Simulation summary

Formula & Symmetry & Case & Theory & Remark & Result \\
\hline
monoclinic MnMoO$_{4}$ & P2/c, No. 13 & - & LDA & not the ground state & a 4.458 Å; lattice constant b 5.407 Å; c-axis lattice parameter 4.743 Å \\
orthorhombic MnFeGaBi & Pmn2$_{1}$, No. 31 & - & MACE-MPA-0 (machine-learned potential) & - & formation enthalpy 0.2 eV atom⁻¹ \\
rhombohedral ordered CdS$_{0.6}$Se$_{0.2}$Te$_{0.2}$ & R3m, No. 160 & I incorporated on the Te sublattice, 1 in 4 & PW91 & doubtful: it includes the strain energy of another functional's geometry & substitution energy E$_{sub}$ 0.0 eV \\
monoclinic Si$_{2}$GeO$_{6}$ & C2, No. 5 & - & PBE & - & ΔE$_{mix}$ vs. P3121 SiO$_{2}$ and P3121 GeO$_{2}$ 6.807 meV/atom \\
Cs2AlGaS4 & C2 & - & r2SCAN & - & v$_{t}$ (polycrystal) 1.604 km/s; Debye temperature (elastic) 168.9 K \\
orthorhombic TaWO$_{4}$ & Cmmm, No. 65 & (010) slab, 10.6 Å film & PBEsol & - & electron work function 4.6 eV \\
Hf2Zr2NbN5 & R3m & P substituting for N (next to 3 Hf and 3 Nb), 1 in 20 & PBE & - & a 3.237 Å; c-axis lattice parameter 39.73 Å; doped-site bond distance d$_{avg}$, averaged over the 6 nearest neighbours 2.463 Å; atomic volume change ΔΩ/Ω$_{0}$ 2.632 % \\
monoclinic ordered MgSe$_{0.75}$Te$_{0.25}$ & Cm, No. 8 & (010) slab, 6.5 Å film & PET-OMat-S+D3(BJ) (machine-learned potential) & - & specific surface energy 0.6 J m-2 \\
tetragonal NiCuAl$_{2}$ & P4/mmm, No. 123 & Ag incorporated on the Cu sublattice, 25% Ag & LDA & - & D(E) averaged from about 0.4 eV below to about 0.4 eV above E$_{F}$ 0.244 states/eV per atom \\
ScSb3Se2Te4 & Pm & - & LDA & - & calculated E$_{g}$^dir 0.556 eV \\
orthorhombic NiGe & - & (010) slab, 6.9 Å film & PBE & - & electron work function 4.6 eV \\
monoclinic ordered PbS$_{0.25}$Se$_{0.5}$Te$_{0.25}$ & C2/m, No. 12 & - & PBEsol & - & lowest optical phonon frequency at Γ (imaginary shown as negative) 30.66 cm^-1 \\
rhombohedral Y$_{2}$Sc$_{2}$InN$_{5}$ & R3m, No. 160 & Ti incorporated on the Y sublattice (site 2 of 2), 12.5% Ti & PBE & - & a 3.323 Å; c-axis lattice parameter 40.31 Å; doped-site bond distance d$_{avg}$, averaged over the 6 nearest neighbours 2.229 Å; atomic volume change ΔΩ/Ω$_{0}$ -1.889 % \\
monoclinic ordered Ga$_{0.5}$Al$_{0.5}$Sb & Cm, No. 8 & (010) slab, 5.5 Å film & MACE-MPA-0 (machine-learned potential) & - & specific surface energy 0.2 J m-2 \\
orthorhombic MgInPt$_{2}$Zn$_{2}$ & Imm2, No. 44 & - & PET-MAD-S 1.6 (machine-learned potential) & - & ΔE$_{mix}$ vs. Imma MgPtZn and Imma InPtZn -26.76 meV/atom \\
tetragonal Co$_{2}$PtAl & I4/mmm, No. 139 & (100) slab, 9.1 Å film & LDA & doubtful: it includes the strain energy of another functional's geometry & specific surface energy 2.5 J m-2 \\